First-principles data

Task: estimate the PET-OMat-S (machine-learned potential) result for a neutral Sb vacancy in GeSb2Te4 (space group R-3m) (28-atom cell, from the pure elements).
Answer: defect formation enthalpy ΔHf 0.3 eV

Task: estimate the PET-OMat-S (machine-learned potential) result for MnFeCo (space group I4mm).
Answer: GH 82.07 GPa, VRH-averaged elastic modulus E 198.5 GPa, second-order elastic constant C11 190.1 GPa, second-order elastic constant C12 84.38 GPa, second-order elastic constant C13 74.97 GPa and second-order elastic constant C33 176.4 GPa

Task: estimate the GGA-PBE result for the (11-20) surface plane of Al2 As1 Sb1 (space group R3m) (8.5 Å thick).
Answer: computed energy band gap 0.9 eV

Task: estimate the PBE+D3(BJ) result for selenium substituting for sulfur (Se_S) in Bi1 Cl2 Cu1 S1 (space group Cmcm) (1 of 6 replaced).
Answer: substitution energy 0.3 eV

Q: What does GGA-PBEsol give for neutral interstitial hydrogen (H_i) in C1 N3 Nb2 W2 (space group Pm) (24-atom host supercell)?
A: The density of electronic states g(E) within roughly 0.4 eV on either side of the Fermi level is 0.275 states/eV per atom.

Task: estimate the optB88-vdW result for boron substituting for carbon (B_C) in C1 Hf1 N1 Ti1 (space group R-3m) (with 25% boron).
Answer: density of electronic states g(E) within roughly 0.4 eV on either side of the Fermi level 0.363 states/eV per atom

Task: estimate the SevenNet-0 (machine-learned potential) result for neutral antisite nitrogen on the carbon sublattice (N_C) in C1 N1 Nb1 Zr1 (space group R3m) (28-atom cell, μi = μi(pure element)).
Answer: defect formation enthalpy ΔHf -1.2 eV

Task: estimate the r²SCAN result for Bi1 Nb6 Sb1 (space group Pm-3).
Answer: polycrystalline shear wave velocity 2.829 km/s and Debye temperature ΘD from the average sound velocity 354.0 K